Computed values

We ran RPBE on interstitial N at the (211) twin boundary in C11b WSi2 (one solute atom per 0.85 nm²) (remark: not checked against measurements) and found that its segregation energy at the most stable site, relative to an interstitial site in bulk WSi₂ (negative = favourable) is -1.88 eV.
We ran r2SCAN on interstitial F segregated to the tetragonal WSi₂(110)/TiN(111) interface with Ti termination of the TiN (lowest-energy interstitial site, 1 solute per 0.71 nm², 4:9 surface-cell coincidence, twist 0.2°, TiN strain 1.2% and 0.4%) (remark: not checked against measurements; an idealized interface, with no sites tried inside the TiN) and found that its segregation energy, E_seg, with the solute at an interstitial site in bulk WSi₂ as reference (negative for attraction) is -4.61 eV.